Simulation summary

Yb-doped m-ZrO2 (P21/c), 6.25 cat% Yb, with 1.56% compensating O vacancies (σ = 0, single SQS configuration, Zr30Yb2O63) was studied in LDA (remark: not checked against measurements), where its average ion-clamped dielectric constant ε∞ equals 5.21.
the reaction Al(CH3CH(CH2)CH3)2(EtCp)* → Al(CH3CH(CH2)CH3)2* + (EtCp)* on Al/Co-terminated CoAl(110) was studied in RPBE//rev-vdW-DF2 (remark: this method puts whole depositions too far uphill; the program warned about an electronic state), where its energy of reaction with all species adsorbed separately equals -0.35 eV.
Within r²SCAN+rVV10//rev-vdW-DF2, the Langmuir–Hinshelwood step AlH3Cl* + MoOCl2* → MoHOCl2* + AlH2Cl* on Mo(110) (remark: this method puts whole depositions too far uphill; a bond is so stretched that an adsorbate may be little more than its pieces; a pose with a barely broken bond is lower) is found to have an energy of reaction with all species adsorbed separately of -0.47 eV.
Within LAK on r²SCAN geometries, an O atom (bonded to 3 In and 1 Zn; 3.39 Å from the defect) at interstitial H (charge -1; as a hydroxyl; nearest metals In at 2.5 Å, In at 2.5 Å, In at 2.6 Å, Zn at 2.9 Å and Ga at 3.1 Å) in amorphous InGaZnO4 (remark: such values missed their lab check; a learned potential made the glass; metals trap two of the electrons, and in HSE06 such forms are almost never as stable as charge +1; includes a lasting rearrangement of the glass) is found to have a ¹⁷O NMR quadrupolar coupling parameter C_Q of 4.15 MHz.
F on O's site next to a vacancy of O in monoclinic HfO2 [P21/c] (charge -1, on the O site with 4 Hf at 2.14 to 2.25 Å and the O site with 3 Hf at 2.04 to 2.14 Å, atom: O with 3 Hf at 2.04 to 2.13 Å, 3.5 Å from the defect) was studied in HSE06 ΔSCF on r²SCAN geometries (remark: such values missed their lab check), where its O 1s core-level shift relative to the same site in the perfect crystal equals -0.56 eV and its O 1s core-level binding energy shift relative to the average over O sites in the perfect crystal equals -0.82 eV.
Within ωB97X-D3(BJ), gaseous CoCl2(PH3)⁺ (quintet, cation of: dichloro(phosphine)cobalt) (remark: a ground state's spin is unsure) is found to have a Co–Cl distance (center to ligand) of 2.045 Å, a distance between Co and P of 2.404 Å, an angle between two Co–Cl bonds of 146 deg, a smallest Cl–Co–P valence angle of 106 deg and a maximum Cl-Co-P angle of 107 deg.
Within r²SCAN on HSE06 geometries, a C dopant on an O site (C_O) in α-quartz silica [P3221] (charge -1, spin 1/2, about C1 symmetry, nucleus: O with 2 Si at 1.59 to 1.64 Å, 2.81 Å from the atom with the most spin) is found to have a nuclear quadrupole coupling constant of ¹⁷O of -4.98 MHz and a N↑ − N↓ in the atom's Voronoi cell of 0.007 electrons.
gaseous ReO3H⁻ (doublet, anion of: hydridotrioxorhenium) was studied in ωB97X-D3(BJ), where its vibrational zero-point energy equals 0.413 eV, its smallest harmonic wavenumber equals 190 cm⁻¹ and its largest harmonic wavenumber equals 2123 cm⁻¹.
Within RPBE//rev-vdW-DF2, cyclo[C(C(CH)(CH2))CCHC(CH3)CHCH]* + O* → cyclo[C(C(CH)(CH2))CCHC(CH2)CHCH]* + OH* on Ru(10-15) is found to have a ΔE‡ from the separately adsorbed reactants of 1.74 eV.
Within optB88-vdW//r²SCAN+rVV10, the reaction OH* + BuCCH → C6H9* + H2O (BuCCH = 1-hexyne) on a-Al2O3 with a surface OH coverage of 7.2 per nm² (1.11 nm² periodic slab model) (remark: r2SCAN+rVV10 missed its lab check on barriers; includes a surface proton's move; one patch of a glass that a learned potential made; the slab has a lower form) is found to have an activation barrier from the adsorbed state of 1.31 eV.
Within LAK on r²SCAN geometries, an H atom (neighbours Zn at 1.76 Å (which has 3 O), In at 1.92 Å (4 O), Zn at 1.94 Å (4 O); nearest O at 2.58 and 2.70 Å) at an O vacancy holding one H (charge +1; as H on metal; the missing O was bonded to 1 In and 2 Zn; nearest metals Zn at 1.9 Å, In at 2.0 Å, Zn at 2.0 Å, In at 3.2 Å and Zn at 3.3 Å) in amorphous oxide of In and Zn in the atomic ratio 1:2 (remark: such values missed their lab check, which had only other elements; a learned potential made the glass) is found to have a ²H quadrupolar coupling constant (C_Q) of -0.043 MHz and a quadrupolar asymmetry parameter ηQ of 0.80.
a Ga dangling bond (backed by three N) near the interface of HfO2 on GaN(0001) (0.7 Å into the GaN from interface 1, the Ga face, (0001), of GaN against HfO2, total charge +1, reaction: Ga-H + H on an anion → bare Ga + H2) was studied in r²SCAN (remark: one path at one site in one model; only H's modes are counted; not checked against measurements), where its zero-point energy contribution to the forward reaction barrier for hydrogen (¹H) equals -0.142 eV, its forward-barrier shift from zero-point motion with deuterium equals -0.100 eV, its zero-point energy correction to the reverse barrier for hydrogen equals -0.018 eV, its ZPVE correction to the reverse reaction barrier with D equals -0.013 eV, its ZPE correction to the reaction energy (H) equals -0.123 eV and its zero-point vibrational energy (ZPVE) correction to the energy of reaction, deuterium case equals -0.087 eV.
the aqueous half-reaction [Co(C6H5N3)(H2O)5]³⁺ + e⁻ ⇌ [Co(C6H5N3)(H2O)5]²⁺ (ligand, in any protonation state: benzotriazole) was studied in r²SCAN-D4/SMD//B3LYP-D4 with no outer waters and a literature proton hydration energy (remark: the same calculation in ωB97M-V/SMD missed its lab check; the method's mean absolute error on like measurements is 0.26 V), where its standard reduction potential on the SHE scale equals 1.75 V.
a neutral Nb atom interacting with a neutral Os atom in vacuum (putative electronic ground state) was studied in scalar-relativistic r²SCAN, where its excitation energy from the lowest to the next electron configuration found at 0.4 Å equals 0.09 eV, its excitation energy from the lowest to the next electron configuration found at 0.5 Å equals 0.15 eV, its excitation energy from the lowest to the next electron configuration found at 0.7 Å equals 0.69 eV, its excitation energy from the lowest to the next electron configuration found at 0.8 Å equals 0.10 eV, its excitation energy from the lowest to the next electron configuration found at 0.9 Å equals 0.36 eV and its excitation energy from the lowest to the next electron configuration found at 1 Å equals 0.28 eV.
an O vacancy with added H near the interface of amorphous Al2O3 on amorphous SiO2 (0.6 Å into the amorphous Al2O3 from interface 1) was studied in r²SCAN (remark: one site in one model; includes a wider rearrangement of the stack; not checked against measurements), where its passivation reaction energy at the midgap Fermi level of amorphous Al2O3, chemical potential set by H2 molecules (negative if exothermic) equals -1.91 eV.
Within DD-PBE0 on HSE06 geometries, Al on Si's site next to interstitial Cr in diamond cubic Si [Fd-3m] (charge +1, spin 2, about Cs symmetry, nucleus: Cr with 1 Al at 2.48 Å and 9 Si at 2.53 to 2.83 Å, part of the defect and with the most spin) (remark: not checked against measurements) is found to have a nuclear quadrupole coupling e²qQ/h of ⁵³Cr of 13.8 MHz.